Computed values

When the reaction Si3H8* → SiH3SiHSiH3* + H* on Ni/Si-terminated NiSi(111) precovered with 1.3 iPr-amd per nm² (1.54 nm² cell, iPr-amd: N,N'-diisopropylacetamidinate) is calculated with harmonic transition-state theory on rev-vdW-DF2 (remark: this method missed its lab check on clean surfaces' barriers; a lower path, on which other bonds change too, may exist), the base-10 logarithm of the reaction probability per incident gas molecule at 300 °C, if not blocked by the layer is -4.5.

We ran DFT-HSE06 on O interstitial near the amorphous Al₂O₃/amorphous InGa₃Zn₂O₈ interface (0.2 Å from interface 1 in a-InGa₃Zn₂O₈, bonded to 1 O for q = +2 and to 2 Ga + 2 Zn for q = -2) (remark: one site in one model; a metastable level; the glass itself may hold the carrier; the defect moves or rebonds away from this site; its depth differs with its charge; this method missed its lab check; includes rebonding) and found that its ΔQ (0/-1) is 21.7 amu^½ Å.

When Al on Ge's site next to Sb on Ge's site in diamond-cubic Ge (space group Fd-3m) (at the measured lattice, charge 0, C3v symmetry, local vibrational mode: the 2nd highest of 2, mainly a stretch of Sb-Al) is calculated with DFT-r2SCAN, the harm. freq. is 340 cm⁻¹ and the ω_harm (64-site cell, 1 k-point) is 331 cm⁻¹.

When the Ge–Ge complex (Ge_Al–Ge_Al) in aluminum nitride (AlN) (minimum-energy configuration at every charge state) is calculated with DD-r2SCAN (remark: not checked against measurements), the relaxation volume in charge state 0 is 8.7 Å3, the biaxial strain coefficient of the formation energy, (001) plane, tensile strain positive, charge state q = 0 is -21 meV/%, the lowest slope of formation energy vs. tensile strain among defect orientations, uniaxial stress along [100], charge 0 is -12 meV/% and the highest slope of formation energy vs. tensile strain among defect orientations, uniaxial stress along [100], charge 0 is 1 meV/%.

We ran DFT-r2SCAN on Fe migration by the vacancy mechanism in RuSi (space group Pm-3m) (on Si's site, paired with a vacancy of Si) (remark: not checked against measurements; activation energies built on it missed their lab check) and found that its migration energy for three-dimensional diffusion is 3.19 eV and its highest transition-state energy among the impurity hops, referenced to the ground-state impurity–vacancy complex is 3.19 eV.

When (0001)-oriented wurtzite Al₀.₇₅Y₀.₂₅N between shorted (110)-oriented molybdenum electrodes (thickness 8 cation planes, ordered alloy, minority cation in zigzag chains, electrode bcc Mo strained to match the film, single polar domain) is calculated with HSE06 band edges on the r2SCAN+rVV10 line-up (remark: this method missed its lab check; the electrode is strained by up to 5.1%; an interface reacted), the electron barrier Φe at the interface with negative bound polarization charge is 0.95 eV, the electron injection barrier at the electrode to which the polarization points is 1.69 eV, the hole Schottky barrier height with polarization pointing away from the interface is 3.09 eV and the p-type SBH (polarization into the interface) is 2.36 eV.

When the reaction CCCHCHO* → CCCHCO* + H* on Rh(100) is calculated with rev-vdW-DF2, the C–H distance in the transition state, breaking bond is 1.55 Å, the ν_imag of the transition state (magnitude, slab frozen) is 749 cm⁻¹, the Bader charge on the adsorbate in the transition state (net) is -0.78 e and the ZPVE correction to the forward barrier height is -0.15 eV.

When a Si atom (in a molecule with no bond to the surface; bonded to 3 O and C) of intact adsorbed Si(nPr)(OMe)3 on α-cristobalite SiO₂(101) with 4.9 Q³ silanols/nm² (adsorbate coverage of 0.61 per nm²) is calculated with HSE06 ΔSCF on r2SCAN+rVV10 geometries (remark: not checked against measurements), the core-level Si 2p3/2 binding-energy shift (relative to Si bonded to 3 O and C in gaseous Si(nPr)(OMe)3) is 0.96 eV.

We ran r2SCAN+rVV10 on a parallel bilayer of CaI2 with its upper layer shifted 5/12 of the cell's long diagonal from AbC CaB stacking (A/B/C lettering from the lowest plane up, upper case for anions, AbC AbC at a shift of 1/3) (remark: not checked against measurements) and found that its energy difference ΔE from the AbC AbC configuration is 9.91 meV per unit cell and its interlayer gap Δz between the interfacial atomic planes is 3.549 Å.

We ran r2SCAN on HSE06 geometries on a Ti-on-B substitution (Ti_B) in BN (space group No. 216) (charge 0, spin 1/2, about D2d symmetry, nucleus: B with 4 N at 1.53 to 1.58 Å, 2.61 Å from the atom with the most spin, mean of 4 alike) (remark: in a test radical the isotropic part was over 25% off the all-electron value) and found that its a_iso(¹¹B) is -0.11 MHz and its A_dip(¹¹B) (A∥ = A_iso + 2A_dip) is 1.23 MHz.

We ran ωB97X-D3(BJ) on the pre-reaction complex of the gas-phase ligand exchange Ga(C₂H₅)₃ + SiCl(CH₃)₃ → Ga(C₂H₅)₂Cl + Si(CH₂CH₃)(CH₃)₃ (singlet state) and found that its Si-C internuclear distance for the bond formed in going from reactants to products is 4.03 Å and its Si-C Mayer bond order (bond formed by the reaction) is 0.00.

We ran DFT-r2SCAN on interstitial oxygen near the interfaces of a HfO₂/SiO₂ bilayer dielectric on Si(110) (interface 1: SiO₂/top Si(110) face, depth into amorphous SiO₂: 0.7 Å, bonded neighbors: 2 Si (charge 0), 2 Si (charge -2)) (remark: one site in one model; one charge is only metastable; its rebonding leaves an atom further out short of a bond; the defect moves or rebonds away from this site; its depth differs with its charge; the same calculation in HSE06 missed its lab check) and found that its thermodynamic transition level ε(0/-1) relative to the Si valence band maximum is 3.66 eV and its thermodynamic transition level ε(0/-2) relative to the Si valence band maximum is 2.26 eV.